First-principles data

ordered Zr0.5Ti0.5B2(11-20) surface in P6/mmm, 6.2 Å film | HSE12s | DOS within ~0.2 eV of EF: 0.293 states/eV per atom
manganese(II) fluorosulfate (MnS2O6F2) in P-3, two-dimensional structure, 2 layers | r2SCAN+rVV10 | magnetization M: 0.45 μB/atom
BaGaBO3F2 in P6_3/m, cadmium-for-gallium substitution, 1 in 6 | r2SCAN+D3(BJ) | net spin magnetic moment per cell: 1 μ_B | highest spin magnetic moment among all atomic sites: 0.155 μ_B
VPdNi4 in F-43m, Zn substituting for Pd, 1 in 4 | DFT (r2SCAN) | DOS within ~0.4 eV of EF: 0.969 states/eV per atom
Ni2AuIn2 in P3m1, silver-for-nickel substitution (next to 6 Au, 2 In and 3 Ni), 1 in 12 | DFT (LDA) | DOS within ~0.4 eV of EF: 0.541 states/eV per atom
PH4I in P4/nmm, Sb substituting for P, 1 in 8 | DFT (LDA) (remark: doubtful: it includes the strain energy of another functional's geometry) | energy of substitution: 1.74 eV
ordered Ba0.25Sr0.75O in Cmmm, lead-for-barium substitution, 1 in 4 | hybrid DFT (HSE06) (remark: doubtful: it includes the strain energy of another functional's geometry) | energy of substitution: 3.14 eV
ordered Ga0.4Al0.6Sb(100) surface in I-4m2, 4.3 Å film | hybrid DFT (HSE06) | calculated energy band gap: 1.83 eV
MgRh2Si in P4/mmm, indium-for-magnesium substitution, 1 in 8 | DFT (r2SCAN) | lattice constant a: 2.907 Å | unit-cell parameter c: 6.556 Å | average bond length at the dopant site (14 nearest neighbors): 2.924 Å | per-atom volume change ΔV/V0: 1.576 %
Ca2ZnN2(100) surface in I4/mmm, 3.6 Å film | DFT (PBEsol) | valence band maximum below the vacuum level: 1.93 eV
Ba2Ag3In6 in P31m, neutral In-on-Ba antisite, 33-atom cell, from the pure elements | PET-OMat-S (machine-learned potential) | formation energy E_f: 1.83 eV
Fe4Pt2Pd3 in C2/m, (100) surface, 16.0 Å film | HSE12s | magnetization M: 1.69 μB/atom
Au5Cu2Ni2 in Imm2 | EAM (force field) | atomic volume: 14.7 Å³ per atom
SnZrCl6 in R-3, antimony-for-tin substitution, 1 in 4 | BEEF-vdW (remark: doubtful) | energy of substitution: 2.18 eV
Ru4Ir4Co in I4/mmm, (100) surface, 8.0 Å film | vdW-DF-cx | magnetization M: 0.12 μB/atom
MgTiNi4 in F-43m, neutral magnesium vacancy defect, 24-atom cell, from the pure elements | DFT (PBEsol) | formation energy E_f: 2.18 eV